{"compound": "alpha-germanium", "system": "F interstitial (Fᵢ), charge state -1", "method": "HSE06 (partly with r2SCAN force constants) + T-matrix", "remark": "not checked against measurements", "resonant phonon-scattering frequency [THz]": 1.9}